DFT results

* Ca2PdAu in Fm-3m, element: Pd: r2SCAN, initial state alone mean Pd 3d5/2 core-electron binding energy (CEBE) neglecting final-state effects 335.25 eV, span of 3d5/2 core-level energies over all palladium sites without final-state effects 0.00 eV